Simulation summary

rev-vdW-DF2//r2SCAN+rVV10 predicts that the reaction MoF6 → MoF5* + F* at a full inhibitor layer of acetylacetone (enol) (bound by Hacac → C5H7O2* + H*; 0.7 per nm²) on non-crystalline SiO2 with 4.1 surface OH groups per square nanometer (1.45 nm² periodic slab model) (remark: not checked against measurements; from a constrained structure, not a true saddle; one patch of a glass that a learned potential made; the slab has a lower form) has a transition-state energy referenced to the reactants at infinite separation of 0.35 eV and a barrier height measured from the adsorbed state of 0.95 eV.